DFT results

At the r2SCAN level, NbHfMg₃La₃O₁₂ [Ia3̄] shows a net spin moment of 0.00 Bohr magnetons per atom.